Simulation summary

Formula & System & Functional & Site-projected magnetic moment at the solute, μ$_{solute}$ [μB] & ΔM$_{tot}$ (defective minus pristine cell) [μB] \\
\hline
hcp Co & substitutional Cu impurity (Cu$_\text{Co}$) & PBEsol & 0.2 & -1.5 \\
fcc Ni & substitutional Pt impurity (Pt$_\text{Ni}$) & PBEsol & 0.3 & -0.4 \\